PET-OMAD-S (machine-learned potential) run on MgHg2Se3 (space group Cmc21) finished: shear modulus (Hill average) = 12.15 GPa, Young's modulus (Hill average) = 33.62 GPa, Poisson's ratio (Hill average) = 0.384, longitudinal speed of sound in a polycrystal = 3.127 km/s, transverse speed of sound in a polycrystal = 1.358 km/s, elastic Debye temperature = 150.7 K
PBEsol run on TaAs2 (space group C2/m) finished: shear modulus (Hill average) = 104.0 GPa, Young's modulus (Hill average) = 252.5 GPa, Poisson's ratio (Hill average) = 0.214, longitudinal speed of sound in a polycrystal = 5.254 km/s, transverse speed of sound in a polycrystal = 3.171 km/s, elastic Debye temperature = 400.5 K
PET-OMat-S (machine-learned potential) run on BeZnGe2Bi4 (space group I-4) finished: shear modulus (Hill average) = 19.66 GPa, Young's modulus (Hill average) = 50.79 GPa, elastic constant C11 = 55.99 GPa, elastic constant C12 = 32.65 GPa, elastic constant C13 = 32.19 GPa, elastic constant C33 = 60.11 GPa
SevenNet-0 (machine-learned potential) run on ZrSrP2O8 (space group P-3m1) finished: shear modulus (Hill average) = 35.37 GPa, Young's modulus (Hill average) = 90.21 GPa, elastic constant C11 = 154.8 GPa, elastic constant C12 = 79.70 GPa, elastic constant C13 = 29.40 GPa, elastic constant C33 = 76.38 GPa
rVV10 run on CsCaSCl (space group R3m) finished: shear modulus (Hill average) = 15.45 GPa, Young's modulus (Hill average) = 39.69 GPa, elastic constant C11 = 48.03 GPa, elastic constant C12 = 21.48 GPa, elastic constant C13 = 19.37 GPa
PET-MAD-S 1.6 (machine-learned potential) run on Zn4TeSe3 (space group P-43m) finished: shear modulus (Hill average) = 28.47 GPa, Young's modulus (Hill average) = 73.02 GPa, highest zone-centre vibration of the computed cell = 203.4 cm⁻¹, energy of mixing from ZnTe and ZnSe in the F-43m structure = 17.57 meV/atom, Poisson's ratio (Hill average) = 0.282, longitudinal speed of sound in a polycrystal = 4.177 km/s
PBEsol+SOC run on chalcopyrite InAuTe2 finished: shear modulus (Hill average) = 15.77 GPa, Young's modulus (Hill average) = 42.84 GPa, elastic constant C11 = 62.93 GPa, elastic constant C12 = 43.90 GPa, elastic constant C13 = 44.11 GPa, elastic constant C33 = 62.88 GPa
Stillinger-Weber (force field) run on Zn2SeTe (space group P3m1) finished: shear modulus (Hill average) = 29.34 GPa, Young's modulus (Hill average) = 77.54 GPa, elastic constant C11 = 131.5 GPa, elastic constant C12 = 62.19 GPa, elastic constant C13 = 44.44 GPa, elastic constant C33 = 98.53 GPa
PET-MAD-S 1.6 (machine-learned potential) run on Pb2SnS2Se (space group I4/mmm) finished: shear modulus (Hill average) = 25.24 GPa, Young's modulus (Hill average) = 65.51 GPa, elastic constant C11 = 88.88 GPa, elastic constant C12 = 56.05 GPa, elastic constant C13 = 17.74 GPa, elastic constant C33 = 124.4 GPa
MACE-MPA-0 (machine-learned potential) run on TiCr3N4 (space group Pm-3m) (remark: not the ground state) finished: shear modulus (Hill average) = 77.54 GPa, Young's modulus (Hill average) = 207.7 GPa, highest zone-centre vibration of the computed cell = 339.4 cm⁻¹, Poisson's ratio (Hill average) = 0.339, longitudinal speed of sound in a polycrystal = 7.086 km/s, transverse speed of sound in a polycrystal = 3.497 km/s
PBEsol run on MgPb2Se3 (space group P-3m1) finished: shear modulus (Hill average) = 28.75 GPa, Young's modulus (Hill average) = 73.87 GPa, elastic constant C11 = 89.19 GPa, elastic constant C12 = 36.34 GPa, elastic constant C13 = 44.00 GPa
MACE-MPA-0 (machine-learned potential) run on PtSbTe (space group Pmn21) finished: shear modulus (Hill average) = 32.64 GPa, Young's modulus (Hill average) = 86.90 GPa, Poisson's ratio (Hill average) = 0.331, longitudinal speed of sound in a polycrystal = 3.646 km/s, transverse speed of sound in a polycrystal = 1.832 km/s, elastic Debye temperature = 208.4 K
PET-MAD-S 1.6 (machine-learned potential) run on Al2AgLiTe4 (space group I-4) finished: shear modulus (Hill average) = 16.23 GPa, Young's modulus (Hill average) = 42.41 GPa, elastic constant C11 = 50.46 GPa, elastic constant C12 = 28.79 GPa, elastic constant C13 = 30.26 GPa, elastic constant C33 = 49.33 GPa
SevenNet-0 (machine-learned potential) run on NiTiSi4 (space group P4/mmm) finished: shear modulus (Hill average) = 36.15 GPa, Young's modulus (Hill average) = 99.60 GPa, elastic constant C11 = 161.8 GPa, elastic constant C12 = 109.4 GPa, elastic constant C13 = 117.6 GPa, elastic constant C33 = 229.4 GPa
PET-MAD-S 1.6+D3(BJ) (machine-learned potential) run on AuPS2 (space group Cm) finished: shear modulus (Hill average) = 18.08 GPa, Young's modulus (Hill average) = 46.22 GPa, Poisson's ratio (Hill average) = 0.278
PET-MAD-S 1.6 (machine-learned potential) run on LiSrSF (space group P4/nmm) finished: shear modulus (Hill average) = 34.52 GPa, Young's modulus (Hill average) = 85.29 GPa, elastic constant C11 = 118.4 GPa, elastic constant C12 = 18.92 GPa, elastic constant C13 = 33.21 GPa, elastic constant C33 = 79.58 GPa
PET-OMAD-S+D3(BJ) (machine-learned potential) run on In2Sb2S3Se3 (space group R3m) finished: shear modulus (Hill average) = 20.82 GPa, Young's modulus (Hill average) = 54.55 GPa, elastic constant C11 = 90.74 GPa, elastic constant C12 = 43.44 GPa, elastic constant C13 = 30.95 GPa, elastic constant C33 = 56.60 GPa
MACE-MPA-0 (machine-learned potential) run on BaCa2Mg (space group P4/mmm) finished: shear modulus (Hill average) = 10.02 GPa, Young's modulus (Hill average) = 25.16 GPa, elastic constant C11 = 29.02 GPa, elastic constant C12 = 8.30 GPa, elastic constant C13 = 13.76 GPa, elastic constant C33 = 24.50 GPa
PET-OMat-S (machine-learned potential) run on ZnScMg2 (space group F-43m) finished: shear modulus (Hill average) = 33.68 GPa, Young's modulus (Hill average) = 82.52 GPa, elastic constant C11 = 74.19 GPa, elastic constant C12 = 37.93 GPa, elastic constant C44 = 50.93 GPa, Poisson's ratio (Hill average) = 0.225
PBEsol run on InGa3Al2Sb6 (space group Pmm2) finished: shear modulus (Hill average) = 28.19 GPa, Young's modulus (Hill average) = 71.40 GPa, Poisson's ratio (Hill average) = 0.266, Vickers hardness (empirical estimate) = 4.257 GPa, longitudinal speed of sound in a polycrystal = 4.145 km/s
PBEsol run on Ta2TiBaO8 (space group P-3m1) finished: shear modulus (Hill average) = 27.83 GPa, Young's modulus (Hill average) = 73.83 GPa, elastic constant C11 = 134.9 GPa, elastic constant C12 = 80.03 GPa, elastic constant C13 = 34.66 GPa
SevenNet-l3i5 (machine-learned potential) run on RbKTl2Cu4Te4 (space group C2/m) finished: shear modulus (Hill average) = 12.50 GPa, Young's modulus (Hill average) = 32.69 GPa, Poisson's ratio (Hill average) = 0.308, longitudinal speed of sound in a polycrystal = 2.724 km/s, transverse speed of sound in a polycrystal = 1.436 km/s, elastic Debye temperature = 154.4 K
PET-OMat-S (machine-learned potential) run on SnHf5Se12 (space group F222) finished: shear modulus (Hill average) = 20.75 GPa, Young's modulus (Hill average) = 53.18 GPa, highest zone-centre vibration of the computed cell = 230.6 cm⁻¹, Poisson's ratio (Hill average) = 0.281, longitudinal speed of sound in a polycrystal = 3.166 km/s, transverse speed of sound in a polycrystal = 1.747 km/s
HSE06 run on AgYNa2I6 (space group R3) finished: shear modulus (Hill average) = 4.37 GPa, Young's modulus (Hill average) = 11.51 GPa, elastic constant C11 = 21.35 GPa, elastic constant C12 = 10.11 GPa, elastic constant C13 = 6.36 GPa, elastic constant C33 = 11.68 GPa